Calculated properties

γ-InSe (R3m) with Si on 3.12% of the In sites (5.3×10²⁰ cm⁻³), bulk layered crystal, periodic array of neutral dopants, site beside 3 Se and 1 In (in its layer's upper half, along z), at the undoped r2SCAN+rVV10 lattice, site symmetry 3m, no spin-orbit coupling | LAK on r²SCAN+rVV10 geometries (remark: the same calculation in HSE06 missed its lab check; another form is close in energy, and other methods may prefer it) | cc component of the optical mass tensor for undoped host bands rigidly filled to the same electron density: 0.324 m0 | optical effective mass perpendicular to the c axis (undoped host, rigid bands, same electron concentration): 0.370 m0
bare Au(111) substrate, ordered monolayer of the thiol C11H22S (R-SH → RS* + ½ H2, R = undec-10-enyl), 2-molecule cell, 3.92 molecules/nm² | BEEF-vdW on rev-vdW-DF2 geometries (remark: this kind of calculation missed its lab check; without the metal adatoms that real thiolates bind; such changes were mostly too negative; without the herringbone reconstruction) | work function change upon coating: -1.00 eV
fluorinated wurtzite ZnO(10-10), with 11.9 F per nm², surface O atom (bonded to 4 Zn; 1.5 Å below the adsorbate-free surface's top heavy atom) beside reacted SiHCl3 (split into Cl2HSi (on O) and Cl (on Zn)), coverage 0.75 per nm² | PBEsol ΔSCF on r²SCAN+rVV10 geometries (remark: its lab check passed, but had no case like this; the surface is metastable, as it has a lower form; other products may be lower) | binding energy Eb of the oxygen 1s level with respect to the vacuum level of the surface without adsorbates (calibrated to one measured line): 537.45 eV | ΔBE(O 1s) vs. the substrate peak: 0.26 eV
Ge-Ge bond scission of the Ge model cluster Ge(GeH₃)₂(OH)-GeH₃ by F⁻ in the presence of NH₄⁺ in water, associative mechanism, not the lowest pathway located, 3 additional explicit waters, preformed etchant complex at 1 mol/L | ωB97M-V/C-PCM//B3LYP-D4 (remark: this method missed its lab check; rough, as a constrained structure stands in for a saddle; ωB97M-V's barriers for Ge and SiGe are far above those from measured etch rates) | free energy of activation ΔG_act (25 °C, max. rise from reactants or any prior minimum): 129.5 kJ/mol
Sn on one Ti site 2.2 Å below the TiN(100) surface | rev-vdW-DF2 | signed vertical distance of Sn above the clean slab's top atoms: -2.13 Å | distance of Sn from the ideal lattice position: 0.07 Å | Sn–N nearest-neighbour distance: 2.14 Å | Sn–Ti nearest-neighbour distance: 2.97 Å | net Bader charge of Sn: 1.96 e | maximum relaxation distance of any host atom: 0.09 Å
reaction Si(SiH₃)F₂-SiH₃ + HF₂⁻ (Si-Si cleavage, aqueous, Si cluster model), 2 additional explicit H₂O, etchant at 1 mol L⁻¹, associative reaction path | ωB97M-V/SMD//B3LYP-D4 (remark: this method missed its lab check) | electronic energy change from the isolated reactants to the product complex: -197.8 kJ/mol
titanium adatom on tantalum (100) | PBEsol (remark: the same calculation in r2SCAN+rVV10 missed its lab check on barriers) | adatom migration barrier for hopping in the most favorable direction: 0.496 eV
Ni₃Si (Pm3̄m), Pt diffusion by exchange with a vacancy, at a Ni lattice site with a paired Ni vacancy, rich limits bounded by the pure elements or by spontaneously forming vacancies, no competing compounds included | PBEsol on r²SCAN geometries (remark: the same calculation in r2SCAN missed its lab check; an upper bound; diffusion in real samples may be far faster) | activation energy of diffusion with equilibrium vacancies, Ni-rich: 2.76 eV | activation energy of diffusion with equilibrium vacancies, Si-rich: 2.05 eV
GaP, pair made of N substituting for P and a P vacancy defect, charge 0, spin 1/2, about C1 symmetry, nucleus: Ga with 1 N at 2.03 Å and 3 P at 2.38 to 2.40 Å, 3.39 Å from the atom with the most spin | HSE06 (remark: this charge is never the stable one; the isotropic part lacks core polarization) | smallest-magnitude principal value of the ⁶⁹Ga hyperfine tensor: 84.5 MHz | intermediate-magnitude principal value of the ⁶⁹Ga hyperfine tensor: 85.7 MHz | principal value of A(⁶⁹Ga) with the greatest magnitude: 99.3 MHz
oxygen interstitial near the heterointerface of an amorphous La₂O₃ film on amorphous SiO₂, z = 1.8 Å into a-La₂O₃ (z = 0 at interface 1), nearest bonded atoms 4 La at q = +2 and 4 La at q = -2 | HSE06 (remark: one site in one model; includes a wider rearrangement of the stack; the defect moves or rebonds away from this site; not converged with the cell's size; this method missed its lab check; includes rebonding) | total mass-weighted displacement, 0/-2: 24.0 amu^½ Å
a 5-atom Cu cluster on α-cristobalite SiO2(101) with 2.4 OSiMe3 and 2.4 OH per nm², lowest form found, unreacted with the surface | PBEsol (remark: the same calculation in r2SCAN+rVV10 missed its lab check; an atom lies within the surface; may include a change of the surface itself; includes the cost of raising sunken adatoms to the surface; rests on an intact structure that is metastable against reacting with the surface) | energy to remove one atom from the cluster as an isolated adatom: 1.93 eV
SF₆ on clean In₀.₅Ga₀.₅As(110), molecular adsorbate, areal density 0.69 nm⁻² | HSE06-D3//r²SCAN+rVV10 (remark: the same calculation in r2SCAN+rVV10 missed its lab check; the alloy is an ordered stand-in; at best metastable, as a reacted form is lower in r2SCAN+rVV10) | adsorption energy E_ads (negative = exothermic): -0.29 eV
Sc,W-codoped polar orthorhombic Hf₀.₅Zr₀.₅O₂ (Pca2₁) with 12.5% Sc and 6.25% W on the cation sites, unstressed, one Hf₁₃Zr₁₃Sc₄W₂O₆₄ SQS, uniform polarization inversion, polar → tetragonal → reversed polar | HSE06 on r²SCAN+rVV10 geometries (remark: not checked against measurements; the tetragonal structure is distorted) | ferroelectric switching barrier: 32.5 meV per formula unit
barium and tantalum co-doped o-Hf₀.₅Zr₀.₅O₂ (Pbcn), dopant contents 3.12% Ba and 6.25% Ta of cation sites, zero pressure, one Zr₁₅Hf₁₄Ta₂BaO₆₄ SQS | PBEsol (remark: not checked against measurements) | ΔE relative to the polar Pca2_1 phase: 66.1 meV per formula unit
gas-phase protolysis Cu(P(CH3)3)Cp + HCOOH → Cu(P(CH3)3)(HCOO) + CpH | transition-state theory with Eckart tunneling on PBE0-D3(BJ)//ωB97X-D3(BJ) (remark: the same calculation in ωB97M-V missed its lab check on rates) | log₁₀[k∞(100 °C)/(cm³ molec⁻¹ s⁻¹)]: -14.9 | log₁₀[k∞(200 °C)/(cm³ molec⁻¹ s⁻¹)]: -14.7 | log₁₀[k∞(300 °C)/(cm³ molec⁻¹ s⁻¹)]: -14.5 | log₁₀[k∞(400 °C)/(cm³ molec⁻¹ s⁻¹)]: -14.4
Al₂Cu (I4/mcm), random substitution of aluminum by magnesium, concentration 18% on the aluminum sublattice, 11.9 per 100 sites overall | PBEsol | ρ: 4.33 g/cm^3 | relative volume difference from the pristine crystal with the same number of sites (uncertain by 0.5 percentage points or more): 3.0 %
non-crystalline In–Ga–Zn oxide with [In]:[Ga]:[Zn] = 1:2:1, O atom (bonded to 1 In, 1 Ga and 1 Zn; 3.01 Å from the defect) at interstitial H (charge -1; as H on metal; nearest metals Ga at 1.5 Å, Ga at 2.6 Å, Ga at 2.8 Å, Ga at 3.4 Å and Zn at 3.4 Å) | r²SCAN (remark: not checked against measurements; a learned potential made the glass; usually not the lowest form at this charge; includes a lasting rearrangement of the glass; without the cell's charged background, about 0.2 eV higher per unit of positive charge; with the core hole its sign may differ) | O 1s BE shift (initial state only) vs. mean O BE of the defect-free film: -0.45 eV | initial-state oxygen 1s core-electron binding energy minus that of the same atom without the defect: 0.07 eV
a 2-atom Co cluster on bare Si(100), with buckled dimers (p(2×2)), lowest form found, unreacted with the surface | HSE06+D3(BJ)//r²SCAN+rVV10 (remark: the same calculation in r2SCAN+rVV10 missed its lab check; an atom lies within the surface; the lowest form lies wholly beneath the top layer; rests on an intact structure that is metastable against reacting with the surface) | energy released per atom on forming the adsorbed cluster from free gas-phase atoms (positive if exothermic): 2.78 eV
TaC (Fm3̄m), V_C–He complex | r²SCAN (remark: not checked against measurements) | common logarithm of the vacancy content per matrix atom that puts half of the He in He–vacancy complexes at 100 °C: -29.5 | common logarithm of the vacancy content per matrix atom that puts half of the He in He–vacancy complexes at 400 °C: -17.0 | common logarithm of the vacancy content per matrix atom that puts half of the He in He–vacancy complexes at 800 °C: -11.3
sphalerite (ZnS), Sn substituting for Zn, most favourable atomic arrangement for each defect charge | r²SCAN (remark: not checked against measurements) | relaxation volume in charge state +2 with the Fermi level at the valence band maximum: 19.7 Å^3 | V_rel (q = +2, EF = CBM): 38.5 Å^3 | slope of defect formation energy vs. (001) biaxial tensile strain, charge state +2, Fermi level at VBM: -78 meV/% | rate of change of formation energy with axial tensile strain, stress applied along [110] only, charge +2, electron chemical potential at the valence band maximum: -40 meV/%
GaSb, Y substituting for Ga, uncharged, Y shifted off its lattice site, akin to an interstitial next to a vacancy, 1E20 defects per cm³ | r²SCAN + T-matrix and Boltzmann transport (remark: this method missed its lab check) | κph at T = 200 K: 14.2 W/(m·K) | κph at T = 400 K: 8.94 W/(m·K) | κph at T = 600 K: 6.70 W/(m·K)
amorphous GaZnO_x (Ga/Zn = 1/2), Ga atom (neighbours O at 1.76, 1.77 and 1.79 Å; nearest metal Zn at 2.84 Å; 2.59 Å from the defect) at an O vacancy (charge +2; the missing O was bonded to 1 Ga and 2 Zn; nearest metals Zn at 1.7 Å, Ga at 2.6 Å, Zn at 3.1 Å, Zn at 3.2 Å and Ga at 3.3 Å) | HSE06 on r²SCAN geometries (remark: such values missed their lab check; a learned potential made the glass) | ⁷¹Ga quadrupole coupling C_Q (eQV_zz/h): 66.5 MHz | quadrupolar asymmetry parameter ηQ: 0.20
thermal ALD of Ni on Ni(111) using nickelocene followed by H₂O, doses: 10 Pa for 2 s then 100 Pa for 10 s, with 5 s purges | a mean-field microkinetic model on rev-vdW-DF2 (worse than guessing on published processes) (remark: this model missed its lab check; may miss an oxide, with no Hubbard U; the model has no sink for the precursor's carbon, so any that stays limits growth; rests on which adsorbates are assumed to crowd each other; the precursor may go on decomposing, so the real window may end far lower; the film may be impure) | ALD window lower temperature limit, 50–400 °C scan: 300 °C
wet chemical oxidation of the Si-Si bond in silicon (cluster model SiF₃-SiH₂F) by aqueous HO₂⁻, reactants plus 3 explicit H2O, etchant conc. 1 M, multistep oxidative route | r²SCAN-D4/SMD//B3LYP-D4 (remark: this method missed its lab check) | Gibbs free energy of association of the separated reactants into the reactant complex at 25 °C: 11.5 kJ/mol | Gibbs activation energy ΔG‡ of TS1 measured from the separate reactants (2 H transfers with formation of the Si-O bond, 25 °C): 10.8 kJ/mol | Gibbs energy change from the separated reactants to the first intermediate (adduct) at 25 °C: -80.2 kJ/mol | Gibbs energy of the second transition state relative to the separated reactants (Si-O forms, Si-O breaks and H transfer, 25 °C): -40.0 kJ/mol | G(INT2) − G(separated reactants), bond intact, 25 °C: -66.9 kJ/mol | free energy of transition state 3 relative to the isolated reactants, Si-O bond forming while the Si-Si and O-O bonds break with H transfer, 25 °C: -77.5 kJ/mol
V_N near the Si₄O₅N₂/Si(001) interface, a-Si₄O₅N₂ side, 1.7 Å from interface 1, site with 3 Si nearest neighbors | HSE06 (remark: one site in one model; the carrier is trapped on other atoms nearby; its rebonding leaves an atom further out short of a bond; not converged with the cell's size; this method missed its lab check) | U_eff (q = 0): 0.15 eV
GaAs, vanadium substituting for Ga, charge -1, spin 3/2, about C3v symmetry, nucleus: As with 3 Ga at 2.42 Å and 1 V at 2.50 Å, 2.5 Å from the atom with the most spin | PBEsol on HSE06 geometries (remark: the isotropic part lacks core polarization; in a test radical the isotropic part was over 25% off the all-electron value) | Fermi contact hyperfine constant of ⁷⁵As: -27.8 MHz | ⁷⁵As anisotropic hyperfine constant b (A∥ = a + 2b): -2.84 MHz
Ca,Ta-codoped polar orthorhombic HfO₂ (Pca2₁) with 6.25% Ca and 12.5% Ta on the cation sites, σ = 0, Hf₂₆Ta₄Ca₂O₆₄ SQS (one configuration), monodomain, direction 1 = longest axis, direction 3 = +P defined from the fluorite structure | PBEsol (remark: not checked against measurements) | C11: 349 GPa | C22: 382 GPa | C33: 379 GPa | C23: 130 GPa | C13: 116 GPa | C12: 138 GPa
β-ZrF₄(100) plus one ZrF₄ formula unit, reaction Zr(OH)2* + F* + H2O(g) → Zr(OH)3* + HF(g) at the added Zr atom (originally bonded to 6 F), surface area of 1.54 nm² per cell | RPBE//r²SCAN+rVV10 (remark: not checked against measurements) | reaction energy for uptake of the ligand: 0.56 eV
BAs (F-43m) at a substitutional C doping level of 5.7×10²⁰ cm⁻³ (As-site dopant fraction x = 1.56%), non-SOC calculation, ordered array of neutral impurities, host at its undoped r2SCAN lattice constants | HSE06 on r²SCAN geometries (remark: this method missed its lab check) | theoretical band gap change of the undoped host at the same hole concentration in a jellium background: -0.012 eV | m*h,opt of the undoped host at matched carrier density with jellium compensation: 0.331 m0 | unscreened ħω_p (undoped host, same hole concentration in jellium): 1.54 eV
4H-SiC, pair made of F substituting for C and Sc substituting for Si, 4H polytype, charge -1, spin 1/2, on the hexagonal site of Si and the quasi-cubic site of C, about Cs symmetry, nucleus: Si with 4 C at 1.84 to 1.89 Å, 5.16 Å from the atom with the most spin, mean of 2 alike | HSE06 | net spin within the atom's Voronoi cell: 0.007 electrons | net s-electron spin within the atom's projector augmented-wave sphere: 0.001 electrons | site-projected net spin of p character (PAW sphere): 0.002 electrons | d-orbital spin population in the atom's PAW sphere: 0.001 electrons
a 3-atom Au cluster on monolayer MoTe2, lowest form found, unreacted with the surface | PBEsol (remark: the same calculation in r2SCAN+rVV10 missed its lab check) | Eb/n relative to isolated adatoms (positive = attractive): 0.73 eV | energy to remove one atom from the cluster as an isolated adatom: 1.00 eV | formation energy per metal atom (reference: bulk metal): 1.52 eV | energy released per atom on forming the adsorbed cluster from free gas-phase atoms (positive if exothermic): 2.21 eV
reaction Al(CH3)3* → Al(CH3)2* + CH3* on Al-terminated RuAl(100) precovered with 3.1 (Cp) per nm², in-plane cell area 1.61 nm² | harmonic transition-state theory on RPBE//rev-vdW-DF2 (remark: the barrier may be far too high, as the path may not begin at the reactant's lowest pose) | log₁₀ of the reaction probability per gas-surface collision at 300 °C, without blocking by the layer: -32.5